DFT results

- clean monoclinic ZrO2(-111) surface, surface Zr atom (bonded to 6 O, and to F of the adsorbate; 0.9 Å below the adsorbate-free surface's top heavy atom; one of 3 alike) beside reacted SF4 (split into F3S (on O and Zr) and F (on Zr)), coverage 0.75 per nm²: HSE06 ΔSCF on r²SCAN+rVV10 geometries (remark: its lab check passed, but had no case like this; other products may be lower; less sure for a transition metal in a compound) core-level Zr 3d5/2 binding-energy shift (relative to the substrate's own line) 0.09 eV